Compound; Symmetry; Functional; Result
La3MgIr2; Ibam, no. 72; r²SCAN; density of states at the Fermi energy 0.56 per eV per atom
LiCuGeS3; P21/m, no. 11; r²SCAN+rVV10 shifted to the HSE06 gap; "static index of refraction (electronic only) 2.50; high-frequency dielectric constant ε_∞ 6.27; index of refraction at 589 nm 2.71; long-wavelength Δn 0.233; optical birefringence at 589 nm 0.423; lowest photon energy with direct absorption coefficient α_dir ≥ 1 μm⁻¹ 1.13 eV"
ordered NiSb0.5As0.5; Pbcm, no. 57; r²SCAN; "electron occupation of the 4s subshell per arsenic atom 1.7; band center ε_4s − E_F of occupied As states -11.70 eV; electron occupation of the 4p subshell per arsenic atom 3.7; band center ε_4p − E_F of occupied As states -4.27 eV"
C2H6CoO6; P21/c; r²SCAN+U+rVV10; "electron occupation of the 2p subshell per oxygen atom 4.9; mean energy of the filled oxygen 2p states measured from the valence band edge -4.11 eV"
Ca2Cu4Zn3Ga; P-4m2, no. 115; r²SCAN; "L* value 92; redness (a*) -2; CIE b* 8; chroma C* 8"
Sc5MoN6; C2/m, no. 12; r²SCAN; "elastic stiffness constant C11 446 GPa; elastic stiffness constant C12 109 GPa; elastic stiffness constant C13 110 GPa; elastic stiffness constant C22 446 GPa; elastic stiffness constant C23 109 GPa; elastic stiffness constant C33 448 GPa"
ordered K2CdSn0.5Ge0.5; Amm2, no. 38; r²SCAN; "shear modulus 9.1 GPa; elastic modulus (E) 23.1 GPa; ν 0.26; density ρ 3.32 g/cm3; bulk modulus −V(∂P/∂V) 16.1 GPa; universal elastic anisotropy index 1.3"
CdAmTiSbO7; Imma, no. 74; HSE06; calculated min. direct gap 2.66 eV
Cu5Ge2Te7; C2, no. 5; r²SCAN+rVV10; "Cu 3d partial density of states at the Fermi level per eV per Cu atom 0.22; Ge 4s partial density of states at the Fermi level per eV per Ge atom 0.014; Ge 4p partial density of states at the Fermi level per eV per Ge atom 0.052; Te 5s partial density of states at the Fermi level per eV per Te atom 0.006; Te 5p partial density of states at the Fermi level per eV per Te atom 0.35"
MgZr5In3; P63/mcm, no. 193; r²SCAN; "bare intraband plasma frequency ħω_p 3.16 eV; lowest of the three principal unscreened plasma energies 2.00 eV; lowest-energy plasmon 14.32 eV; solar absorptance at zero transmittance 46 %; light transmittance τ_v of a 10 nm layer 23 %; spectral extent of optical hyperbolicity 0.00 eV"
SrCoF4; I41/a; r²SCAN+U; "mean net atomic charge of Sr from Bader analysis 1.73 e; mean net atomic charge of Co from Bader analysis 1.52 e; mean net atomic charge of F from Bader analysis -0.81 e"
Ca3ZnGa2; P4/mmm; r²SCAN; "main component V_zz of the EFG tensor at Ga -0.86 ×10²¹ V/m²; EFG asymmetry (Ga) 0.00; absolute value of the nuclear quadrupole coupling constant of gallium 3.57 MHz; highest Ga NQR frequency 1.78 MHz"